- 4H-carborundum [P6_3mc], aluminum-fluorine pair (Al_Si–F_C), 4H polytype, charge +1, spin 1/2, on the hexagonal site of Si and the quasi-cubic site of C, about Cs symmetry, nucleus: Si with 4 C at 1.88 to 1.92 Å, 2.91 Å from the atom with the most spin, mean of 2 alike: HSE06 (remark: this charge is never the stable one; the isotropic part lacks core polarization) ²⁹Si principal hyperfine coupling constant (smallest in magnitude) -17.9 MHz, ²⁹Si hyperfine parameter A2 (principal values ordered by magnitude) -18.2 MHz, ²⁹Si principal hyperfine coupling constant of largest magnitude -20.6 MHz
- elemental silicon (Si), tin-cobalt pair (Sn_Si–Co_i), charge +1, spin 1, about C2v symmetry, nucleus: Si with 4 Si at 2.35 to 2.39 Å and 1 Co at 2.40 Å, 2.4 Å from the atom with the most spin, mean of 2 alike: HSE06 (remark: the isotropic part lacks core polarization) ²⁹Si principal hyperfine coupling constant (smallest in magnitude) -3.47 MHz, ²⁹Si hyperfine parameter A2 (principal values ordered by magnitude) -6.55 MHz, ²⁹Si principal hyperfine coupling constant of largest magnitude -7.26 MHz